DFT results

Compound; System; Method; Remark; C_Q(¹⁷O) [MHz]
indium gallium oxide (amorphous, 3 In per 1 Ga); "O atom (bonded to 2 In and 1 Ga; 2.41 Å from the defect) at an O vacancy (charge +2; the missing O was bonded to 3 In; nearest metals In at 2.5 Å, In at 2.6 Å, In at 2.9 Å, Ga at 3.1 Å and In at 3.2 Å)"; LAK on r2SCAN geometries; "such values missed their lab check; a learned potential made the glass; includes a lasting rearrangement of the glass"; 4.54